{"formula": "CrMo₅", "sg": "Cmmm", "xc": "r2SCAN", "mean spins by Hirshfeld partitioning (Cr) [μB]": 1.15}
{"formula": "CrAg₃Cl₂F₆", "sg": "C2/m", "xc": "r2SCAN", "mean spins by Hirshfeld partitioning (Cr) [μB]": 2.18}
{"formula": "RuFeSi₂", "sg": "P4/mmm", "xc": "r2SCAN", "remark": "The state that began with all its spins parallel lies 14 meV per spin above this order in r2SCAN, which is far less than in the model. So its spins don't follow the model, and none of these values can be relied on", "mean spins by Hirshfeld partitioning (Fe) [μB]": 0.55}
{"formula": "MnRu3", "sg": "P63/mmc", "xc": "r2SCAN", "mean spins by Hirshfeld partitioning (Mn) [μB]": 3.17}
{"formula": "IrCoZr₂", "sg": "Amm2", "xc": "r2SCAN", "mean spins by Hirshfeld partitioning (Co) [μB]": 0.98}